Calculated properties

[HSE06@PBE] Ga5AlAs6 (space group Cm), -0.5% biaxial strain in the (001) plane: calculated band-gap energy = 1.38 eV
[r2SCAN+rVV10] hexagonal WReS4 (space group P-6m2, No. 187), at 4.5 gigapascals: calculated band-gap energy = 0.00 eV
[PBEsol] rhombohedral C3Si2 (space group R3m, No. 160), -2% isotropic strain within the (11-20) plane (remark: doubtful: the gap is so narrow that the bands may be crossed or inverted): calculated band-gap energy = 0.08 eV
[LDA] niobium ditelluride (NbTe2), two-dimensional structure, in the VTe2 lattice: calculated band-gap energy = 0.00 eV